{"compound": "Sn4SbTe7", "space_group": "P-3m1", "method": "r²SCAN+rVV10", "average volume of tin atoms by Bader partitioning [Å3]": 24.2, "average volume of antimony atoms by Bader partitioning [Å3]": 25.6, "average volume of tellurium atoms by Bader partitioning [Å3]": 37.5}
{"compound": "NiMn2Se4", "space_group": "Fd-3m", "method": "DFT (r2SCAN)", "average volume of nickel atoms by Bader partitioning [Å3]": 14.3, "average volume of manganese atoms by Bader partitioning [Å3]": 10.9, "average volume of selenium atoms by Bader partitioning [Å3]": 26.1}
{"compound": "Y2Ti2O7 (yttrium dititanate)", "space_group": "C2/m", "method": "DFT (r2SCAN)", "average volume of yttrium atoms by Bader partitioning [Å3]": 13.1, "average volume of titanium atoms by Bader partitioning [Å3]": 7.9, "average volume of oxygen atoms by Bader partitioning [Å3]": 17.2}
{"compound": "YMn6Al6", "space_group": "Imm2", "method": "DFT (r2SCAN)", "average volume of yttrium atoms by Bader partitioning [Å3]": 15.4, "average volume of manganese atoms by Bader partitioning [Å3]": 16.6, "average volume of aluminum atoms by Bader partitioning [Å3]": 14.6}
{"compound": "Nb2CrCo3", "space_group": "R-3m", "method": "DFT (r2SCAN)", "average volume of niobium atoms by Bader partitioning [Å3]": 14.4, "average volume of chromium atoms by Bader partitioning [Å3]": 11.3, "average volume of cobalt atoms by Bader partitioning [Å3]": 12.9}
{"compound": "Y6Sb3As2Se", "space_group": "C2/m", "method": "r²SCAN+rVV10", "average volume of yttrium atoms by Bader partitioning [Å3]": 16.2, "average volume of antimony atoms by Bader partitioning [Å3]": 40.3, "average volume of arsenic atoms by Bader partitioning [Å3]": 34.9, "average volume of selenium atoms by Bader partitioning [Å3]": 33.5}
{"compound": "Sc4Nb2In3C3", "space_group": "C2/c", "method": "DFT (r2SCAN)", "average volume of scandium atoms by Bader partitioning [Å3]": 11.0, "average volume of niobium atoms by Bader partitioning [Å3]": 15.6, "average volume of indium atoms by Bader partitioning [Å3]": 29.4, "average volume of carbon atoms by Bader partitioning [Å3]": 15.2}
{"compound": "RbMn(SO4)2", "space_group": "C2/m", "method": "r²SCAN+U", "average volume of rubidium atoms by Bader partitioning [Å3]": 26.6, "average volume of manganese atoms by Bader partitioning [Å3]": 7.9, "average volume of sulfur atoms by Bader partitioning [Å3]": 3.6, "average volume of oxygen atoms by Bader partitioning [Å3]": 15.7}
{"compound": "Ti3W", "space_group": "P2_1/m", "method": "DFT (r2SCAN)", "average volume of titanium atoms by Bader partitioning [Å3]": 14.5, "average volume of tungsten atoms by Bader partitioning [Å3]": 23.8}
{"compound": "ScGaSn2", "space_group": "P4/mmm", "method": "DFT (r2SCAN)", "average volume of scandium atoms by Bader partitioning [Å3]": 12.8, "average volume of gallium atoms by Bader partitioning [Å3]": 21.7, "average volume of tin atoms by Bader partitioning [Å3]": 26.7}
{"compound": "La8RuRh2", "space_group": "C2/m", "method": "DFT (r2SCAN)", "average volume of lanthanum atoms by Bader partitioning [Å3]": 33.5, "average volume of ruthenium atoms by Bader partitioning [Å3]": 33.3, "average volume of rhodium atoms by Bader partitioning [Å3]": 33.2}
{"compound": "FeCoIrZn", "space_group": "F-43m", "method": "DFT (r2SCAN)", "average volume of iron atoms by Bader partitioning [Å3]": 10.1, "average volume of cobalt atoms by Bader partitioning [Å3]": 11.4, "average volume of iridium atoms by Bader partitioning [Å3]": 18.7, "average volume of zinc atoms by Bader partitioning [Å3]": 10.2}
{"compound": "CsYGeS3", "space_group": "P2_1/m", "method": "r²SCAN+rVV10", "average volume of cesium atoms by Bader partitioning [Å3]": 36.6, "average volume of yttrium atoms by Bader partitioning [Å3]": 14.3, "average volume of germanium atoms by Bader partitioning [Å3]": 18.1, "average volume of sulfur atoms by Bader partitioning [Å3]": 33.0}
{"compound": "MgZrNiPt", "space_group": "F-43m", "method": "DFT (r2SCAN)", "average volume of magnesium atoms by Bader partitioning [Å3]": 5.4, "average volume of zirconium atoms by Bader partitioning [Å3]": 13.3, "average volume of nickel atoms by Bader partitioning [Å3]": 18.2, "average volume of platinum atoms by Bader partitioning [Å3]": 28.0}
{"compound": "CuIn3P2Te2", "space_group": "P-4m2", "method": "r²SCAN+rVV10", "average volume of copper atoms by Bader partitioning [Å3]": 16.8, "average volume of indium atoms by Bader partitioning [Å3]": 22.6, "average volume of phosphorus atoms by Bader partitioning [Å3]": 30.4, "average volume of tellurium atoms by Bader partitioning [Å3]": 37.6}
{"compound": "Sr4Rh3O10", "space_group": "I4/mmm", "method": "DFT (r2SCAN)", "average volume of strontium atoms by Bader partitioning [Å3]": 16.0, "average volume of rhodium atoms by Bader partitioning [Å3]": 10.2, "average volume of oxygen atoms by Bader partitioning [Å3]": 12.3}
{"compound": "BiAlO3", "space_group": "C2/c", "method": "DFT (r2SCAN)", "average volume of bismuth atoms by Bader partitioning [Å3]": 16.1, "average volume of aluminum atoms by Bader partitioning [Å3]": 3.2, "average volume of oxygen atoms by Bader partitioning [Å3]": 11.9}
{"compound": "Ni2Mn3W(PO4)6", "space_group": "P1", "method": "r²SCAN+U", "average volume of nickel atoms by Bader partitioning [Å3]": 10.5, "average volume of manganese atoms by Bader partitioning [Å3]": 8.4, "average volume of tungsten atoms by Bader partitioning [Å3]": 8.6, "average volume of phosphorus atoms by Bader partitioning [Å3]": 2.9, "average volume of oxygen atoms by Bader partitioning [Å3]": 15.1}
{"compound": "La2Y2Rh3", "space_group": "I213", "method": "DFT (r2SCAN)", "average volume of lanthanum atoms by Bader partitioning [Å3]": 23.4, "average volume of yttrium atoms by Bader partitioning [Å3]": 16.4, "average volume of rhodium atoms by Bader partitioning [Å3]": 30.2}
{"compound": "Cs3KAu4", "space_group": "Pmmm", "method": "DFT (r2SCAN)", "average volume of cesium atoms by Bader partitioning [Å3]": 35.2, "average volume of potassium atoms by Bader partitioning [Å3]": 22.3, "average volume of gold atoms by Bader partitioning [Å3]": 42.0}
{"compound": "Sc4Sn2CN", "space_group": "P-3m1", "method": "DFT (r2SCAN)", "average volume of scandium atoms by Bader partitioning [Å3]": 10.8, "average volume of tin atoms by Bader partitioning [Å3]": 31.9, "average volume of carbon atoms by Bader partitioning [Å3]": 17.7, "average volume of nitrogen atoms by Bader partitioning [Å3]": 15.7}
{"compound": "ScPtAl", "space_group": "Pnma", "method": "DFT (r2SCAN)", "average volume of scandium atoms by Bader partitioning [Å3]": 11.0, "average volume of platinum atoms by Bader partitioning [Å3]": 33.6, "average volume of aluminum atoms by Bader partitioning [Å3]": 7.8}
{"compound": "BaNiSb2", "space_group": "Cmcm", "method": "r²SCAN+rVV10", "average volume of barium atoms by Bader partitioning [Å3]": 26.4, "average volume of nickel atoms by Bader partitioning [Å3]": 15.9, "average volume of antimony atoms by Bader partitioning [Å3]": 30.7}
{"compound": "Gd3ScO6", "space_group": "Cmc2_1", "method": "DFT (r2SCAN)", "average volume of gadolinium atoms by Bader partitioning [Å3]": 14.6, "average volume of scandium atoms by Bader partitioning [Å3]": 9.6, "average volume of oxygen atoms by Bader partitioning [Å3]": 14.6}